Calculations on Ag1 S1 Te1 Y1 in No. 35 with WC (remark: doubtful: it includes the strain energy of another functional's geometry) yield an excess enthalpy over a mechanical mixture of P-421m YAgS2 and P-421m YAgTe2 of 27.23 meV atom⁻¹.